| formula | symmetry | method | remark | result |
|---|---|---|---|---|
| cubic LuRu | Pm-3m, no. 221 | r²SCAN | not checked against measurements | PDOS_Lu-s(E<sub>F</sub>)/ΣPDOS(E<sub>F</sub>) 6 %; Lu p contribution to the projected density of states at the Fermi level 2 %; Lu-d fraction of the projected DOS at the Fermi energy 28 %; relative weight of lutetium f orbitals in the projected N(E<sub>F</sub>) 1 %; PDOS_Ru-s(E<sub>F</sub>)/ΣPDOS(E<sub>F</sub>) 4 %; Ru p contribution to the projected density of states at the Fermi level 3 % |
| Ru2Si | Pnma | r²SCAN | not checked against measurements | PDOS_Si-s(E<sub>F</sub>)/ΣPDOS(E<sub>F</sub>) 1 %; Si p contribution to the projected density of states at the Fermi level 5 %; Si-d fraction of the projected DOS at the Fermi energy 1 %; PDOS_Ru-s(E<sub>F</sub>)/ΣPDOS(E<sub>F</sub>) 2 %; Ru p contribution to the projected density of states at the Fermi level 2 %; Ru-d fraction of the projected DOS at the Fermi energy 89 % |
| C15 CuBe<sub>2</sub> | - | r²SCAN | not checked against measurements | PDOS_Cu-s(E<sub>F</sub>)/ΣPDOS(E<sub>F</sub>) 12 %; Cu p contribution to the projected density of states at the Fermi level 13 %; Cu-d fraction of the projected DOS at the Fermi energy 21 %; PDOS_Be-s(E<sub>F</sub>)/ΣPDOS(E<sub>F</sub>) 12 %; Be p contribution to the projected density of states at the Fermi level 42 % |
| hexagonal Al<sub>5</sub>W | P6<sub>3</sub>22, no. 182 | r²SCAN | not checked against measurements | PDOS_Al-s(E<sub>F</sub>)/ΣPDOS(E<sub>F</sub>) 12 %; Al p contribution to the projected density of states at the Fermi level 42 %; Al-d fraction of the projected DOS at the Fermi energy 4 %; W p contribution to the projected density of states at the Fermi level 1 %; W-d fraction of the projected DOS at the Fermi energy 41 % |
| cubic LiRuIn<sub>2</sub> | Fm-3m, no. 225 | r²SCAN | not checked against measurements | In p contribution to the projected density of states at the Fermi level 32 %; In-d fraction of the projected DOS at the Fermi energy 1 % |
| L10 NbIr | - | r²SCAN | not checked against measurements; the lattice has imaginary phonons at 295 K in one or more functionals | PDOS_Nb-s(E<sub>F</sub>)/ΣPDOS(E<sub>F</sub>) 5 %; Nb p contribution to the projected density of states at the Fermi level 2 %; Nb-d fraction of the projected DOS at the Fermi energy 60 %; PDOS_Ir-s(E<sub>F</sub>)/ΣPDOS(E<sub>F</sub>) 2 %; Ir p contribution to the projected density of states at the Fermi level 4 %; Ir-d fraction of the projected DOS at the Fermi energy 27 % |
| orthorhombic Ca<sub>2</sub>MgPd<sub>2</sub> | Immm, no. 71 | r²SCAN | not checked against measurements | Pd p contribution to the projected density of states at the Fermi level 9 %; Pd-d fraction of the projected DOS at the Fermi energy 12 % |
| hexagonal HfOsSi | P-62m, no. 189 | r²SCAN | not checked against measurements; the lattice has imaginary phonons at 295 K in one or more functionals | PDOS_Hf-s(E<sub>F</sub>)/ΣPDOS(E<sub>F</sub>) 2 %; Hf p contribution to the projected density of states at the Fermi level 1 %; Hf-d fraction of the projected DOS at the Fermi energy 36 %; PDOS_Os-s(E<sub>F</sub>)/ΣPDOS(E<sub>F</sub>) 1 %; Os p contribution to the projected density of states at the Fermi level 3 %; Os-d fraction of the projected DOS at the Fermi energy 40 % |
| Li2IrIn | F-43m | r²SCAN | not checked against measurements | PDOS_Li-s(E<sub>F</sub>)/ΣPDOS(E<sub>F</sub>) 7 %; Li p contribution to the projected density of states at the Fermi level 3 %; PDOS_Ir-s(E<sub>F</sub>)/ΣPDOS(E<sub>F</sub>) 7 %; Ir p contribution to the projected density of states at the Fermi level 2 %; Ir-d fraction of the projected DOS at the Fermi energy 39 %; PDOS_In-s(E<sub>F</sub>)/ΣPDOS(E<sub>F</sub>) 5 % |
| hexagonal SrNi<sub>2</sub>Ge | P6<sub>3</sub>/mmc, no. 194 | r²SCAN | not checked against measurements | PDOS_Ge-s(E<sub>F</sub>)/ΣPDOS(E<sub>F</sub>) 1 %; Ge p contribution to the projected density of states at the Fermi level 22 % |
| L21 Ni<sub>2</sub>NbAl | - | r²SCAN | not checked against measurements; the lattice has imaginary phonons at 295 K in one or more functionals | PDOS_Al-s(E<sub>F</sub>)/ΣPDOS(E<sub>F</sub>) 1 %; Al p contribution to the projected density of states at the Fermi level 10 %; PDOS_Nb-s(E<sub>F</sub>)/ΣPDOS(E<sub>F</sub>) 1 %; Nb-d fraction of the projected DOS at the Fermi energy 33 %; PDOS_Ni-s(E<sub>F</sub>)/ΣPDOS(E<sub>F</sub>) 2 %; Ni p contribution to the projected density of states at the Fermi level 2 % |
| alpha-Ti<sub>3</sub>AlC<sub>2</sub> | - | r²SCAN | not checked against measurements | C p contribution to the projected density of states at the Fermi level 4 % |